Calculated properties

ordered Ge0.5Si2.5N4 (I-4), neutral V_Si defect (site 1 of 2), 28-atom cell, μi = μi(pure element); PBE; formation enthalpy: 10.03 eV
Li2TaNbO6 (R3), neutral Li vacancy (site 2 of 2), 40-atom cell, from the pure elements; BLYP (remark: doubtful: it includes the strain energy of another functional's geometry); formation enthalpy: 5.23 eV
Ti2CoNi3Si6 (Amm2), neutral Ni_Si defect (next to 2 Co, 2 Ni, 4 Si and 2 Ti), 24-atom cell, μi = μi(pure element); LDA (remark: doubtful: it includes the strain energy of another functional's geometry); formation enthalpy: 1.35 eV
ordered PtS1.5Te0.5 (P3m1), neutral Pt_i defect, 24-atom cell, μi = μi(pure element); SevenNet-0 (machine-learned potential) (remark: doubtful: it includes the strain energy of another functional's geometry); formation enthalpy: 1.61 eV
Mg8S7Se (P3m1), neutral S vacancy (site 1 of 7), 48-atom cell, from the pure elements; PBEsol; formation enthalpy: 4.18 eV
A15 Nb3Ga (Pm-3n), neutral Ga vacancy, 32-atom cell, Nb-rich; PBEsol; formation enthalpy: 3.18 eV
Co3Ni3P2As4 (Cm), neutral Ni_As defect (site 3 of 4), 24-atom cell, μi = μi(pure element); PBEsol; formation enthalpy: 1.67 eV
ordered Hf0.25Zr0.75O2 (P-42m), neutral V_Zr defect (site 1 of 2), 24-atom cell, μi = μi(pure element); LDA (remark: doubtful: it includes the strain energy of another functional's geometry); formation enthalpy: 17.59 eV
TaTi3Si4 (Pmmm), neutral O_i defect, 32-atom cell, μi = μi(pure element); PBE; formation enthalpy: -0.96 eV
Ga2BP3 (Cc), neutral B interstitial, 36-atom cell, from the pure elements; PBE+D3(BJ) (remark: doubtful: it includes the strain energy of another functional's geometry); formation enthalpy: 3.55 eV
MoSTe (P3m1), neutral S vacancy (site 3 of 4), 36-atom cell, from the pure elements; rVV10; formation enthalpy: 3.16 eV
CdScInO4 (R3m), neutral V_Cd defect, 28-atom cell, μi = μi(pure element); PW91 (remark: doubtful: it includes the strain energy of another functional's geometry); formation enthalpy: 5.27 eV
MoN (molybdenum mononitride) (P63/mmc), neutral V_Mo defect (site 1 of 2), supercell of 32 atoms, under nitrogen-rich conditions; PET-OMAD-S (machine-learned potential); formation enthalpy: -0.51 eV
SiMoN2 (P3m1), neutral V_Mo defect, 36-atom cell, μi = μi(pure element); PBE; formation enthalpy: 3.68 eV
3C-SiC (F-43m), neutral C-on-Si antisite, 54-atom cell, C-rich; PET-OMAD-S (machine-learned potential); formation enthalpy: 3.06 eV
ordered Sn0.5Si0.5O2 (Cmmm), neutral V_O defect (next to 1 Si and 2 Sn), biaxially strained by +2% in the (001) plane (tetragonal {001}), cell of 24 atoms, relative to the elemental phases; PBEsol; formation enthalpy: 3.60 eV